Calculated properties

hydroxylated α-cristobalite SiO₂(101) with 4.9 single silanols per nm², reaction O-ZnMe* + O3 → O-Zn(OOOMe)* (oxidant's insertion; following O-H* + ZnMe2 → O-ZnMe* + CH4; the grafted Zn is bonded to one O of the surface), lateral cell area of 1.63 nm² by rev-vdW-DF2//r2SCAN+rVV10 (remark: not checked against measurements; its electronic state is in doubt; the surface has already gained unpaired spins) → E_ads before reaction (negative = bound) -0.40 eV
hexagonal MoP (molybdenum phosphide) (P6̄m2), freestanding (112̄0) thin film (t = 1.13 nm), slab of 7 atomic layers, ordered Cl adlayer (5.6 atoms/nm²) on the top surface, 300 K, transport along [0001] by PBEsol + non-self-consistent spin-orbit coupling on rescaled r2SCAN geometries (remark: not checked against measurements; functionals differ widely on its moments; the adsorbed atoms are so close that they probably repel and overlap; run without spin, though it may be magnetic) → ballistic-limit G/W (chemical potential shift Δμ = -0.2 eV) 6.22 G₀/nm, ballistic-limit G/W (chemical potential shift Δμ = -0.1 eV) 6.08 G₀/nm, ballistic-limit G/W (chemical potential shift Δμ = +0.1 eV) 6.71 G₀/nm, ballistic-limit G/W (chemical potential shift Δμ = +0.2 eV) 6.73 G₀/nm
the reaction Rh(cyclo[CH2CH2CHCHCH2CHCHCH])* → Rh* + cyclo[CH2CH2CHCHCH2CHCHCH]* on Rh(100) by harmonic transition-state theory on r2SCAN+rVV10//rev-vdW-DF2 (remark: the same calculation in rev-vdW-DF2 missed its lab check on barriers; DFT didn't follow the whole path) → log₁₀ of the forward rate constant kf (s⁻¹) at 200 °C 2.0, log₁₀ of the forward rate constant kf (s⁻¹) at 300 °C 3.8, log₁₀ of the forward rate constant kf (s⁻¹) at 400 °C 5.0, log10 of the site-normalized backward rate constant in s⁻¹ at unit coverages, 300 °C 1.8
gaseous V(OH)3, name: trihydroxovanadium by binary-encounter-Bethe (BEB) theory on G0W0 levels//ωB97X-D3(BJ) (remark: not checked against measurements) → peak total electron-impact ionisation cross-section 10.3 Å², electron ionization (EI) cross-section peak energy 92 eV
Ge(111) surface covered with adsorbed hydrogen, reaction Si2Cl6(g) + H* → SiCl3* + SiHCl3(g) (exchange with a surface group; the two bonds swap partners) at a surface Ge atom, lateral cell area of 1.25 nm² by transition-state theory on r2SCAN+rVV10 (remark: not checked against measurements) → log10(rate/s⁻¹) per free site from the gas at 1 Torr, 300 °C -16.1, log10(rate/s⁻¹) per free site from the gas at 1 Torr, 400 °C -13.6, log10(rate/s⁻¹) per free site from the gas at 1 Torr, 500 °C -11.7, log10 of the surface reaction rate constant in s⁻¹, starting from the adsorbed state, at 300 °C -6.4, log10 of the surface reaction rate constant in s⁻¹, starting from the adsorbed state, at 400 °C -3.6, log10 of the surface reaction rate constant in s⁻¹, starting from the adsorbed state, at 500 °C -1.5
H atom adsorbed on the mixed Al/Ir-terminated IrAl(110) surface with 11.7 H/nm² preadsorbed, lateral cell area: 1.02 nm² by RPBE//rev-vdW-DF2 (remark: the same calculation in rev-vdW-DF2 missed its lab check on clean surfaces) → E_form (ref. H₂(g)) -0.38 eV, change in adsorbate binding energy from the clean surface (positive = weakened, negative = strengthened) 0.14 eV
wurtzite GaN (P6₃mc), In–F defect pair (In(Ga)–Fᵢ), charge -1, Cs symmetry, local vibrational mode: the highest of 7 found about its light atoms, mostly of atoms other than the defect's F by PBEsol at r2SCAN's lattice (remark: further local modes may be missing) → ω_harm 803 cm⁻¹
amorphous In-Ga oxide (In:Ga = 1:2), Ga atom (bonded to 4 O; 2.37 Å from the defect) at an O vacancy (charge +2; the missing O was bonded to 3 Ga; nearest metals Ga at 1.9 Å, Ga at 2.1 Å, Ga at 2.4 Å, Ga at 3.1 Å and In at 3.3 Å) by LAK on r2SCAN geometries (remark: such values missed their lab check; a learned potential made the glass) → ⁷¹Ga quadrupole coupling C_Q (eQV_zz/h) 27.6 MHz
amorphous InGaZnO₄ with 6.9 OH/nm², band of the bend of OH bonded to two Zn (mixed with the twist of SiH2 bonded to two O; one mode per cell) at the reacting site after the step O-H* + O-SiH2(NHtBu)* → (O)2SiH2* + tBuNH2 (earlier: SiH2(NHtBu)2 binds at O-H and loses NHtBu as tBuNH2), A_cell = 1.2 nm² by GGA-PBEsol (remark: not checked against measurements; one small patch, and a learned potential made the glass; the product may have lower forms; rough, from few k-points) → total in-plane IR intensity per cell (both components added) 200 km/mol
formation of MoH(CH₃)Br₄ from MoBr₄ and CH₄ by gas-phase oxidative addition by r2SCAN-D4//ωB97X-D3(BJ) (remark: the same calculation in ωB97M-V missed its lab check on transition metals' reaction enthalpies) → heat of reaction ΔH at 298 K 189.1 kJ mol⁻¹
SiH₂Cl₂* scission to SiHCl₂* + H* on Si-terminated PtSi (011) (axis convention b < a < c) precovered by 6.3 Cl nm⁻², lateral cell area: 1.58 nm² by optB88-vdW//rev-vdW-DF2 (remark: not checked against measurements; the surface itself rearranges) → reaction energy relative to isolated adsorbed species, without coadsorbate interactions 0.20 eV
cleavage of the Zr-O bond in ZrF₃-OSi(OH)₃ (a model cluster for Zr silicate) by aqueous HCl, 3 additional explicit water molecules, 1 M preassociated etchant, incoming ligand binds to the metal first by r2SCAN-D4/SMD//B3LYP-D4 (remark: this method missed its lab check; includes the metal's uptake of water; the metal may hold too few waters; forms with a further bridge, which can be much lower, were left out) → Gibbs free energy of association of the separated reactants into the reactant complex at 25 °C -66.2 kJ mol⁻¹, ΔG‡(TS1) vs. separated reactants (Zr–Cl formation, 25 °C) -25.2 kJ mol⁻¹, relative Gibbs energy of intermediate 1 (bond intact, new group other than H2O on the metal center, 25 °C, separated reactants = 0) -53.8 kJ mol⁻¹, G(INT2) − G(separated reactants) at 25 °C (bond intact, new non-aqua ligand on the metal) -61.0 kJ mol⁻¹, ΔG(separated reactants → Zr-O cleavage TS3) at 25 °C -39.0 kJ mol⁻¹, ΔGPC relative to isolated reactants (T = 25 °C) -62.1 kJ mol⁻¹
amorphous oxide of In and Ga in the atomic ratio 2:1, O atom (neighbours Ga at 2.01 Å (which has 6 O), In at 2.07 Å (6 O), In at 2.11 Å (6 O)), melt-quench model no. 3, without defects, 1 eV smearing, energy calibration from the experimental ZnO peak position by r2SCAN with half a core hole (remark: not checked against measurements; a learned potential made the glass) → O K-edge XAS peak cross-section (1st of 2 peaks) 0.83 Mb, σ_peak (O K-edge, 2nd of 2 peaks) 1.22 Mb
the reaction Ti(N(CH3)2)4(g) + 3/2 SiH3Cl(g) → TiSi(s) + 1/2 SiHCl3(g) + 4 CH3NCH2(g) + 4 H2(g) by RPBE//rev-vdW-DF2 (remark: this method missed its lab check, putting depositions too far uphill) → electronic energy of reaction 4.01 eV, Gibbs reaction energy at 200 °C, all gases at 1 bar each -0.49 eV, Gibbs reaction energy at 300 °C, all gases at 1 bar each -1.27 eV, Gibbs reaction energy at 400 °C, all gases at 1 bar each -2.06 eV
amorphous oxide with a metal composition of In:Ga:Zn = 5:1:3, O atom (bonded to 2 In and 2 Zn; 2.04 Å from the defect) at an O vacancy (charge +2; the missing O was bonded to 2 In and 1 Ga; nearest metals In at 1.4 Å, In at 2.5 Å, Zn at 2.9 Å, Ga at 3.0 Å and Zn at 3.3 Å) by r²SCAN (remark: such values missed their lab check; a learned potential made the glass; includes a lasting rearrangement of the glass) → ¹⁷O quadrupole coupling C_Q (eQV_zz/h) -1.79 MHz, asymmetry parameter of the nuclear quadrupole interaction 0.44
clean Al(111), surface Al atom (bonded to 9 Al, and to Ti of the adsorbate; 0.1 Å above the adsorbate-free surface's top heavy atom; one of 2 alike) beside intact adsorbed Ti(NMe2)4, 0.91 nm⁻² coverage by r2SCAN on r2SCAN+rVV10 geometries (remark: partly dissociated, with a bond stretched by over 18%) → Q_Bader of Al (ground state) -0.19 e, final-state Bader charge of Al, including the core-hole charge -1.56 e
ZrO₂ in the polar orthorhombic Pca2_1 structure with Sr replacing 3.12% of the cations and O vacancies on 1.56% (compensating) and 1.56% (uncompensated) of the O sites, σ = 0, single SQS configuration, Zr₃₁SrO₆₂ by HSE (remark: not checked against measurements) → a lattice parameter 5.273 Å, b-axis lattice parameter 5.061 Å, c lattice parameter 5.101 Å
gas-phase reaction W(CH₃O)Cl₄ + CH₃OH → W(CH₃O)₂Cl₃ + HCl by ωB97X-D3(BJ) → d(W–O) of the new bond in the first product 1.82 Å, Mayer bond index for the W-O bond formed in the first product 1.25, Hirshfeld charge q(W) in the first product 0.64 e, H-Cl distance (new bond, second product) 1.28 Å, MBO of the newly formed H–Cl bond in product 2 0.99
a single Pt adatom on Ru(0001) under 3% of biaxial tension by r2SCAN+rVV10 → nearest-neighbour distance to Ru at the preferred adsorption site 2.50 Å, adatom height at the lowest-energy site, relative to the outermost atom of the clean surface 1.76 Å, atoms-in-molecules (AIM) charge at the lowest-energy site -0.44 e, size of the adatom's Hirshfeld spin moment at its lowest-energy binding site 0.02 μ_B
β-Si₃N₄, C–Ti defect pair (C(Si)–Ti(Si)), charge -3, spin 1/2, about C1 symmetry, nucleus: Si with 4 N at 1.67 to 1.76 Å, 3.03 Å from the atom with the most spin by PBEsol on HSE06 geometries → ∫(ρ↑ − ρ↓) dV over the atom's Voronoi cell 0.007 electrons
the reaction SiH2Cl2* → SiH2Cl* + Cl* on Co/Si-terminated CoSi(100) precovered with 2.6 acac per nm², 1.56 nm² cell, acac: acetylacetonate by r2SCAN+rVV10//rev-vdW-DF2 (remark: the same calculation in rev-vdW-DF2 missed its lab check on clean surfaces' barriers; it may split as it lands; the barrier may be too low, as DFT didn't follow the whole path; the slab's lower magnetic state isn't used) → activation barrier relative to the adsorbed reactant 0.79 eV
ordered Hf₀.₅Zr₀.₅O₂ (Pc), Sr–W defect pair (Sr(Hf)–W(Hf)), polar orthorhombic phase, Hf and Zr in alternate (001) planes, charge +1, spin 1/2, about C1 symmetry, nucleus: W with 7 O at 1.77 to 2.30 Å, part of the defect, 3.77 Å from the atom with the most spin by HSE (remark: this charge is never the stable one) → ∫(ρ↑ − ρ↓) dV over the atom's Voronoi cell -0.001 electrons
amorphous In-Ga-Zn oxide (In:Ga:Zn = 2:3:1), O atom (bonded to 1 In and 2 Ga; 3.19 Å from the defect) at an O vacancy holding two H (charge +2; as one H on metal and a hydroxyl; the missing O was bonded to 2 In and 2 Ga; nearest metals Ga at 1.9 Å, Ga at 2.4 Å, In at 2.5 Å, In at 3.0 Å and In at 3.4 Å) by r²SCAN (remark: not checked against measurements; a learned potential made the glass; without the cell's charged background, about 0.2 eV higher per unit of positive charge; with the core hole its sign may differ) → initial-state ΔBE(O 1s) vs. the O mean in the defect-free film 0.40 eV, O 1s binding energy shift in the initial-state approximation, relative to the same atom without the defect 0.20 eV
vacant O site near the boundary between a nitrided SiO₂ film and the polar faces of the 4H polytype of SiC, in a-SiO₂ at a distance of 2.0 Å from interface 1, where the 4H-SiC (0001) Si face meets nitrided SiO₂, position coordinated to 2 Si by HSE (remark: one site in one model; the carrier is trapped on other atoms nearby; its rebonding leaves an atom further out short of a bond; this method missed its lab check) → optical transition level for charge +1 → +2 above EV of 4H-SiC 0.40 eV, Franck-Condon relaxation energy in charge state +2 after the vertical transition from +1 0.94 eV, offset ΔQ of the potential energy minima in the configuration coordinate diagram, +2/+1 1.9 amu^½ Å
reaction AlCl3* → AlCl2* + Cl* on Al-terminated RuAl(100) precovered with 2.5 Me-amd per nm², 1.61 nm² cell, Me-amd: N,N'-dimethylacetamidinate by optB88-vdW//rev-vdW-DF2 (remark: the same calculation in rev-vdW-DF2 missed its lab check on clean surfaces' barriers; the layer rearranges into a higher form than its reference, and a lower one may exist; the barrier may be too high, as the path starts above the reactants' lowest state; the saddle has no imaginary mode on a rigid slab) → activation barrier relative to the adsorbed reactant 0.50 eV
gas-phase reaction between Ta(CH₃)₃Cl₂ and SiF₂ yielding the insertion product Ta(SiClF₂)(CH₃)₃Cl by ωB97X-D3(BJ) → entropy of reaction at 298 K and 1 bar -173.7 J/(mol K), ΣZPE(products) − ΣZPE(reactants) 7.4 kJ mol⁻¹
amorphous oxide with a metal composition of In:Ga:Zn = 4:1:1, In atom (bonded to 5 O; to 6 O without the defect; 3.69 Å from the defect) at an O vacancy holding two H (charge +2; as one H on metal and a hydroxyl; the missing O was bonded to 3 In; nearest metals In at 2.1 Å, In at 2.1 Å, In at 2.2 Å, In at 3.0 Å and In at 3.5 Å) by r²SCAN (remark: such values missed their lab check, which had only other elements; a learned potential made the glass; the structure isn't a minimum in HSE06; the sign means little, as η is near 1) → ¹¹⁵In NQCC (C_Q) -211 MHz, asymmetry parameter of the nuclear quadrupole interaction 0.93
SiH3N(CH3)2 adsorbed on Si-terminated NbSi2(10-12) precovered with 13.7 Si per nm², 1.53 nm² cell by r2SCAN+rVV10//rev-vdW-DF2 (remark: the same calculation in rev-vdW-DF2 missed its lab check on clean surfaces; the surface itself rearranges; the layer has a lower arrangement that the search missed) → adsorbate binding energy (negative = attractive) -1.11 eV
hydroxylated bixbyite In₂O₃(111) with 3.4×10¹⁴ cm⁻² bridging OH groups, reaction O-SnI3* + H2O → O-SnI2(OH)* + HI (co-reactant's ligand exchange; following O-H* + SnI4 → O-SnI3* + HI; the grafted Sn is bonded to one O and one OH of the surface), lateral cell area of 1.78 nm² by r2SCAN+rVV10 → zero-point energy correction to the activation energy from the adsorbed state -0.16 eV, zero-point correction to ETS, with the separated reactants as the zero of energy -0.05 eV, ZPE correction to the adsorption energy of the unreacted adsorbed state 0.12 eV, zero-point correction to ΔE_rxn, from the separated reactants to the separated products -0.06 eV
cubic HfC (hafnium carbide) (Fm3̄m), solute Sn atoms, chemical-potential range limited by precipitation of the pure elements or by vacancies forming spontaneously, without other compounds as competing phases by RPBE on r2SCAN geometries (remark: the same calculation in r2SCAN missed its lab check) → activation energy for C-vacancy-mediated diffusion at equilibrium under Hf-rich conditions, referenced to the most stable site 3.61 eV, equilibrium activation energy for diffusion by the C vacancy mechanism, relative to its most stable site (C-rich limit) 6.97 eV
α-SnO (P4/nmm), F–vacancy defect pair (F(O)–V(O)), charge +1, atom: F with 4 Sn at 2.30 to 2.44 Å and 3 O at 2.57 to 2.62 Å, part of the defect by PBEsol ΔSCF on r2SCAN geometries (remark: such values missed their lab check, which had only other elements) → ΔEB(F 1s) relative to F_O (q = +1) -0.10 eV
cyclic adsorbate cyclo[CH₂CH₂CH₂CHCHCH] on a Pt(111) slab by optB88-vdW//rev-vdW-DF2 (remark: the same calculation in rev-vdW-DF2 missed its lab check) → formation energy referenced to gas-phase CH₄ and H₂ 3.84 eV